Formula; Symmetry; System; Theory; Remark; Result
Rh5Ni; P-6m2; -; PET-OMat-S (machine-learned potential); -; lowest zone-centre optic mode frequency (negative when imaginary) 59.22 1/cm
Ti4CrN5; Immm; -; PBEsol; -; magnetic moment per atom 0.2 Bohr magnetons per atom
Sn7C; #215; -1.5% biaxial strain in the (001) plane; PBE; without LO-TO splitting; highest Γ-point phonon frequency 416 1/cm
Li2HgGeO4; #20; +3% uniaxial strain along [010]; HSE06@PBE; -; calculated Eg^dir 2.947 eV
SiSn; #225; -1.5% biaxial strain in the (001) plane; MACE-MPA-0 (machine-learned potential); -; lowest zone-centre optic mode frequency (negative when imaginary) 156.4 1/cm
VS2; P-3m1; +3.6% biaxial strain in the (0001) plane, other dimensions held; r²SCAN+rVV10; -; "total density of states (TDOS) at EF 1.145 states/eV per atom; average vF 2.246 10⁵ m/s; ΔE vs. the undeformed cell 26.46 meV/atom; average in-plane normal stress (+ tensile, − compressive) 6.385 GPa"
CdZn2HgSe2Te2; #35; -; LAK; -; calculated Eg^dir 0.769 eV
ScGaAlN3; #9; -; vdW-DF2; -; directional harmonic mean hole mass ⟨1/mh*⟩⁻¹ 1.721 m_0
Ag3Cu2NiSn2; #38; -; PBE; -; mean atomic volume 17 Å³ per atom
MgCdPb2O4; #6; -; WC; -; formation energy from the elements -1.4 eV per atom
wolframite-type scandium tantalate; -; -0.5% uniaxial strain along [100]; PBE; -; "ΔE vs. the undeformed cell 0.177 meV/atom; stress along the uniaxial loading direction (positive for tension) -0.776 GPa"
lead hafnate; #38; +2.4% biaxial strain in the (100) plane; GLLB-SC; -; me* 0.40 m_0